First-principles data

Calculations on BaAu$_{2}$SnTe$_{2}$Se$_{2}$ (C2) with MACE-MPA-0 (machine-learned potential) yield a lowest optical phonon at the zone centre (negative if imaginary) of 24.54 cm⁻¹.
Calculations on Ba2Tl2O5 (Ima2) with DFT (PBEsol) yield a lowest optical phonon at the zone centre (negative if imaginary) of -191.2 cm⁻¹.
Calculations on SnGe$_{2}$SiO$_{8}$ (Cmmm) with r2SCAN meta-GGA yield a lowest optical phonon at the zone centre (negative if imaginary) of 163.4 cm⁻¹, a mean lattice thermal conductivity at 300 K of 23.02 W/(m K) and a mean lattice thermal conductivity at 300 K with a single isotope of each element of 23.82 W/(m K).
Calculations on Ga4B2As3Sb3 (P3m1) with N12 yield a lowest optical phonon at the zone centre (negative if imaginary) of 36.89 cm⁻¹.
Calculations on Ta$_{2}$NbAsP$_{2}$ (Amm2) (uniaxially strained by -1% along [001]) with DFT (PBEsol) yield a lowest optical phonon at the zone centre (negative if imaginary) of 135.2 cm⁻¹.
Calculations on BeCdSi2As4 (I-4) (-2.25% uniaxial strain along [001]) with DFT (PBEsol) yield a lowest optical phonon at the zone centre (negative if imaginary) of 69.35 cm⁻¹.
With MACE-MPA-0 (machine-learned potential), we obtain for BaSi$_{2}$ (P6/mmm) (uniaxially strained by +0.5% along [11-20]) a lowest optical phonon at the zone centre (negative if imaginary) of -95.48 cm⁻¹.
With PET-OMAD-S (machine-learned potential), we obtain for RbScTe$_{2}$ (P6$_{3}$/mmc) a lowest optical phonon at the zone centre (negative if imaginary) of 31.77 cm⁻¹.
With r2SCAN meta-GGA, we obtain for PtGe (P3m1) (fixed SnGe cell) a lowest optical phonon at the zone centre (negative if imaginary) of 36.05 cm⁻¹.
Calculations on TlCdFBr$_{2}$ (P2$_{1}$/m) (-0.5% (001) biaxial strain) with r2SCAN+rVV10 yield a lowest optical phonon at the zone centre (negative if imaginary) of 36.14 cm⁻¹.
Calculations on Mn2Co3Al (Cmmm) with HSE06 hybrid DFT (remark: doubtful) yield a lowest optical phonon at the zone centre (negative if imaginary) of 59.00 cm⁻¹.
Calculations on CsCaP (P4/nmm) (-1% (001) biaxial strain) with DFT (PBEsol) yield a lowest optical phonon at the zone centre (negative if imaginary) of 50.65 cm⁻¹, a mean electronic relative permittivity of 6.030, a long-wavelength refractive index (mean over directions) of 2.456 and a birefringence (extraordinary less ordinary index) of 0.002.
Calculations on α-Sr$_{2}$VO$_{4}$ (I4/mmm) (+3% (001) biaxial strain) with PET-OMat-S (machine-learned potential) yield a lowest optical phonon at the zone centre (negative if imaginary) of 22.33 cm⁻¹.
With PET-MAD-S 1.6+D3(BJ) (machine-learned potential), we obtain for ordered In$_{0.5}$Ga$_{0.5}$Br$_{3}$ (C2) a lowest optical phonon at the zone centre (negative if imaginary) of 58.19 cm⁻¹.
With PET-MAD-S 1.6 (machine-learned potential), we obtain for CdZn$_{2}$S$_{2}$Se (C222) (+1.5% (001) biaxial strain) a lowest optical phonon at the zone centre (negative if imaginary) of 37.36 cm⁻¹.
Calculations on Ta$_{3}$Al$_{5}$ (Pmmm) with MACE-MPA-0 (machine-learned potential) yield a lowest optical phonon at the zone centre (negative if imaginary) of 89.38 cm⁻¹.
Calculations on Pt$_{3}$Zn (I4/mmm) with DFT (PBEsol) yield a lowest optical phonon at the zone centre (negative if imaginary) of 89.19 cm⁻¹.
With DFT (PBEsol), we obtain for Ba$_{3}$SrHf$_{4}$O$_{12}$ (Amm2) a lowest optical phonon at the zone centre (negative if imaginary) of 27.87 cm⁻¹, a mean electronic relative permittivity of 4.698 and a long-wavelength refractive index (mean over directions) of 2.167.
With PET-OMat-S (machine-learned potential), we obtain for CaRhP (P6$_{3}$/mmc) a lowest optical phonon at the zone centre (negative if imaginary) of 73.25 cm⁻¹.
Calculations on trigonal EuLaPt2Zn2 (#164) with DFT (PBEsol) yield a lowest optical phonon at the zone centre (negative if imaginary) of 63.15 cm⁻¹.
With HSE06 hybrid DFT, we obtain for Ti$_{2}$RuPdGa$_{2}$ (P-6m2) (external pressure of 12 GPa) a lowest optical phonon at the zone centre (negative if imaginary) of 34.31 cm⁻¹.
With MACE-MPA-0 (machine-learned potential), we obtain for Mg$_{5}$TiGa$_{2}$ (C222) a lowest optical phonon at the zone centre (negative if imaginary) of 55.14 cm⁻¹.
With Stillinger-Weber (force field), we obtain for Cd$_{2}$HgS$_{2}$Te (Imm2) (-1.5% (010) biaxial strain) a lowest optical phonon at the zone centre (negative if imaginary) of 67.14 cm⁻¹.
Calculations on Ti$_{2}$W$_{3}$ (R-3m) with SG4 yield a lowest optical phonon at the zone centre (negative if imaginary) of 149.4 cm⁻¹.
Calculations on VB$_{2}$F$_{8}$ (C2/m) with r2SCAN+D3(BJ) yield a lowest optical phonon at the zone centre (negative if imaginary) of 83.37 cm⁻¹.
Calculations on Ta$_{5}$V (Cmmm) with SevenNet-l3i5 (machine-learned potential) yield a lowest optical phonon at the zone centre (negative if imaginary) of 67.89 cm⁻¹.
Calculations on V$_{5}$Os (Cmmm) with DFT (PBEsol) yield a lowest optical phonon at the zone centre (negative if imaginary) of 189.9 cm⁻¹.
Calculations on Fe$_{5}$Ge (P-3m1) with DFT (PBEsol) yield a lowest optical phonon at the zone centre (negative if imaginary) of 168.8 cm⁻¹.
With DFT (PBEsol), we obtain for chalcopyrite-type CuPN$_{2}$ (uniaxially strained by +1.5% along [110]) a lowest optical phonon at the zone centre (negative if imaginary) of 110.9 cm⁻¹, a mean lattice thermal conductivity at 300 K of 13.25 W/(m K), a lattice thermal conductivity across the c axis at 300 K of 12.54 W/(m K), a lattice thermal conductivity along the c axis at 300 K of 14.68 W/(m K) and a mean lattice thermal conductivity at 300 K with a single isotope of each element of 13.30 W/(m K).
With HSE06 hybrid DFT, we obtain for Ag$_{2}$B (P6$_{3}$/mmc) a lowest optical phonon at the zone centre (negative if imaginary) of 56.35 cm⁻¹.
With r2SCAN meta-GGA, we obtain for Sc$_{3}$S$_{2}$ (R-3m) (applied [11-20]–[0001] shear of +2.25%) a lowest optical phonon at the zone centre (negative if imaginary) of 129.5 cm⁻¹.
Calculations on TaAlRu$_{4}$ (F-43m) with r2SCAN meta-GGA yield a lowest optical phonon at the zone centre (negative if imaginary) of -99.20 cm⁻¹.